{"formula": "monoclinic HfO2", "sg": "P21/c", "case": "F on O's site next to interstitial H, on the O site with 3 Hf neighbours at a mean 2.08 Å, net spin 0 μB at charge 0 and 1 μB at charge -1", "xc": "DD-r2SCAN", "remark": "one charge is never the lowest (negative U)", "transition level ε(0/-) measured from the VBM [eV]": 6.17, "transition level ε(0/-) measured down from the CBM [eV]": 0.41}
{"formula": "an adatom of O on free-standing monolayer MoS2 (2H) under 2% biaxial compression", "xc": "dielectric-dependent range-separated hybrid r2SCAN", "remark": "such values missed their lab check", "transition level ε(0/-) measured from the VBM [eV]": 2.85, "transition level ε(0/-) measured down from the CBM [eV]": 0.17, "vacuum-referenced (0/-1) charge transition level [eV]": -3.73}